Simulation summary

crystal, space group, system, functional, remark, energy relative to the P63mc ordering [meV/atom]
MgCdSe2, P3m1, P3m1 order with 12% unlike pairs, MS2, doubtful: it includes the strain energy of another functional's geometry, -0.046
ZrSiC2, "P3m1, No. 156", "P3m1-ordered, unlike-pair fraction 12%", DFT-PBE, -, -94.08
TaSiC2, P3m1, P3m1 order with 38% unlike pairs, TPSS, doubtful: it includes the strain energy of another functional's geometry, -44.67
Al2GaN3, "P3m1, No. 156", "P3m1-ordered, unlike-pair fraction 17%", DFT (LDA), doubtful: it includes the strain energy of another functional's geometry, -0.875
In3PAs2, P3m1, P3m1 order with 17% unlike pairs, HSEsol, doubtful: it includes the strain energy of another functional's geometry, -0.096
TaGeC2, "P3m1, No. 156", "P3m1-ordered, unlike-pair fraction 38%", DFT-PBE, doubtful: it includes the strain energy of another functional's geometry, -43.02
PbSiC2, "P3m1, No. 156", "P3m1-ordered, unlike-pair fraction 12%", PET-OMat-S (machine-learned potential), -, 29.98
TiSiC2, P3m1, P3m1 order with 38% unlike pairs, revPBE, doubtful: it includes the strain energy of another functional's geometry, -16.90
Zn2MgO3, "P3m1, No. 156", "P3m1-ordered, unlike-pair fraction 17%", DFT-PBE, doubtful: it includes the strain energy of another functional's geometry, 2.099
WSSe, "P3m1, No. 156", -, PET-OMAD-S+D3(BJ) (machine-learned potential), -, 3.718
Ga3PAs2, "P3m1, No. 156", "P3m1-ordered, unlike-pair fraction 33%", r2SCAN+D3(BJ), doubtful: it includes the strain energy of another functional's geometry, -0.020
AlGa2N3, "P3m1, No. 156", "P3m1-ordered, unlike-pair fraction 33%", DFT-PBE, doubtful: it includes the strain energy of another functional's geometry, -0.059